Computed values

Compound & Space group & Case & Theory & Remark & Result \\
\hline
La2Y2Ge2O & I4/mmm & - & DFT-PBEsol & - & C33 138.8 GPa; C44 26.49 GPa; ν$_{H}$ 0.279; longitudinal sound velocity v$_{l}$ (polycrystalline) 4.690 km s⁻¹; polycrystalline transverse sound velocity 2.596 km s⁻¹; Θ$_{D}$ (elastic) 300.3 K \\
CdHg3Se2Te2 & R3m & (11-20) surface, 11.2 Å film & DFT-PBEsol & - & EA 4.6 eV \\
β-germanium(IV) nitride & P6$_{3}$/m, #176 & Ge-site Ni, x_Ni = 16.7% & DFT-PBEsol & doubtful: the moment doesn't fit the electron count, so bands are partly filled on this k-mesh & cell spin magnetic moment 1.25 μ_B; highest spin magnetic moment among all atomic sites 0.615 μ_B \\
Cu$_{2}$HgSiTe$_{3}$S & Cm, #8 & - & DFT (LDA) & doubtful: it includes the strain energy of another functional's geometry & mixing energy relative to Cu$_{2}$HgSiTe$_{4}$ and Cu$_{2}$HgSiS$_{4}$ in the I$\bar{4}$2m structure 24.71 meV atom⁻¹ \\
ZrFeP & Pnma, #62 & - & HISS & - & atomic volume 13 Å^3/atom \\
Nb$_{5}$In$_{2}$ & C2/m, #12 & (100) facet, 9.9-Å-thick slab & DFT (r2SCAN) & - & mean nearest-neighbour (NN) spacing 2.795 Å; slab thickness d between the centres of the outermost atoms 8.611 Å; shortest interatomic distance 2.695 Å \\
HfCoSi$_{3}$ & Cmmm, #65 & (100) facet, 3.8-Å-thick slab & r2SCAN+rVV10 & - & density of states N(E) averaged over approximately E$_{F}$ ± 0.2 eV 0.783 states/eV per atom \\
Pd$_{5}$Se$_{4}$ & P2$_{1}$/c, #14 & - & DFT-PBEsol & without LO-TO splitting & ω$_{max}$(Γ) 247 cm^-1 \\
Pt2Cu & Cmcm & (001) surface, 9.7 Å film & DFT (r2SCAN) & - & mean nearest-neighbour (NN) spacing 2.659 Å; slab thickness d between the centres of the outermost atoms 7.683 Å; shortest interatomic distance 2.629 Å \\
TiTaAl2 & P4/mmm & Ga substituting for Al, 1 in 16 & SevenNet-0 (machine-learned potential) & - & substitution energy E$_{sub}$ 0.0 eV \\
MgNi$_{2}$Si$_{2}$ & - & slab cut parallel to the (100) plane, slab thickness of about 11 Å, indexed in the ordered cell, Mg atoms nearest the surface replaced with In & hybrid DFT (HSE06) & - & workfunction 4.8 eV \\
Ti$_{2}$Pt$_{3}$ & Cmcm, #63 & (001) facet, 9.2-Å-thick slab & r2SCAN+SOC & - & computed electronic band gap 0.0 eV \\
SrSbAsO6 & P312 & (11-20) surface, 5.1 Å film & DFT (r2SCAN) & - & E$_{surf}$ 0.9 J m⁻² \\
Zr$_{4}$PtGa & I422, #97 & (100) facet, 13.3-Å-thick slab & DFT-PBEsol & - & density of states N(E) averaged over approximately E$_{F}$ ± 0.2 eV 1.119 states/eV per atom \\
Mg3IrAu2 & P4/mmm & (110) surface, 8.8 Å film & HSE03 & doubtful & density of states N(E) averaged over approximately E$_{F}$ ± 0.2 eV 0.346 states/eV per atom \\
BaAgVTe$_{3}$ & P2$_{1}$/m, #11 & (010) facet, 8.5-Å-thick slab & DFT (r2SCAN) & - & E$_{surf}$ 0.4 J m⁻² \\
Pd2AuSnSb & P3m1 & Pb substituting for Sn, 1 in 6 & hybrid DFT (HSE06) & - & density of states N(E) averaged over approximately E$_{F}$ ± 0.4 eV 0.303 states/eV per atom \\
Au2AgAlTe4 & I-42m & - & DFT (r2SCAN) & - & density of states N(E) averaged over approximately E$_{F}$ ± 0.4 eV 0.526 states/eV per atom \\
Ti$_{3}$CrPt$_{12}$ & P4/mmm, #123 & Ti-site Zr (site 2 of 2), 1-in-6 replacement & DFT-PBEsol & - & lattice constant a 3.906 Å; lattice parameter c 15.62 Å; ⟨d⟩ from the doped site to its 12 NNs 2.787 Å; relative change in volume per atom 1.022 % \\
HfTiInN & P$\bar{3}$m1, #164 & Ti-site Fe, 1-in-8 replacement & DFT-PBEsol & - & density of states N(E) averaged over approximately E$_{F}$ ± 0.4 eV 0.432 states/eV per atom; degree of spin polarisation around E$_{F}$ -2.85 %; cell spin magnetic moment 2.858 μ_B; highest spin magnetic moment among all atomic sites 2.301 μ_B \\
Co$_{3}$PdNi$_{2}$ & P3m1, #156 & (11$\bar{2}$0) facet, 5.1-Å-thick slab & hybrid DFT (HSE06) & - & computed electronic band gap 0.0 eV \\
Mg2Ni3O8 & C2/m & S substituting for O (next to 1 Mg and 2 Ni), 1 in 16 & DFT-PBEsol & - & substitution energy E$_{sub}$ 1.4 eV \\
L12 Ni$_{3}$Fe & - & Fe-site Ti, x_Ti = 25% & WC & - & density of states N(E) averaged over approximately E$_{F}$ ± 0.4 eV 0.823 states/eV per atom; degree of spin polarisation around E$_{F}$ -42.25 %; cell spin magnetic moment 14.32 μ_B; highest spin magnetic moment among all atomic sites 2.909 μ_B \\
Mo$_{4}$AlGeC$_{2}$ & Amm2, #38 & - & DFT-PBEsol & - & computed electronic band gap 0.0 eV \\